[LDA] rutile TiO2 with 2 B_Ti and 1 V_O per 12-f.u. cell, most stable configuration found, cell and ions fully relaxed, P1 symmetry, ideal rutile axes (a ≤ b) (remark: not checked against measurements; the rutile cell is partly reconstructed; the rutile cell can't hold a distortion that may lower it; undoped rutile TiO2 comes out much too soft; includes local shifts around the defects): average a-axis polar displacement of titanium atoms = 0.062 Å, b component of the average Ti polar displacement = 0.033 Å, mean Ti polar displacement ⟨u_c⟩ = 0.037 Å